compound  case  functional  remark  result
gas-phase protolysis Ti(N(CH3)2)3Cp + HCl → Ti(N(CH3)2)3Cl + CpH  -  PBE0-D3(BJ) on a saddle from the learned potential OrbMol-v2  not checked against measurements; DFT didn't confirm this saddle  transition-state electronic energy relative to the separated reactants (singlet path) 81.2 kJ/mol
gas-phase ligand exchange Ti(N(CH3)2)2Cl2 + AlH3 → TiH(N(CH3)2)2Cl + AlH2Cl  -  PW6B95-D3(BJ) on a saddle from the learned potential OrbMol-v2  not checked against measurements; DFT didn't confirm this saddle  transition-state electronic energy relative to the separated reactants (singlet path, step 1 of 2) -80.3 kJ/mol
gas-phase ligand exchange Mo(CH2CHCH2)Cp(CO)2 + SiH2I2 → MoCpI(CO)2 + SiH2ICH2CHCH2  -  ωB97M-V on a saddle from the learned potential OrbMol-v2  not checked against measurements; DFT didn't confirm this saddle  transition-state electronic energy relative to the separated reactants (singlet path) 96.2 kJ/mol
gas-phase oxidative addition MoHCp(CO)2 + N2H4 → MoH(NH2)2Cp(CO)2  -  PBE0-D3(BJ) on a saddle from the learned potential OrbMol-v2  not checked against measurements; DFT didn't confirm this saddle  transition-state electronic energy relative to the separated reactants (singlet path) 99.9 kJ/mol
gas-phase oxygen transfer Cu(acac) + N2O → CuO(acac) + N2  acac: acetylacetonate  ωB97M-V on a saddle from the learned potential OrbMol-v2  not checked against measurements; DFT didn't confirm this saddle; a far lower saddle may exist  transition-state electronic energy relative to the separated reactants (singlet path) 124.0 kJ/mol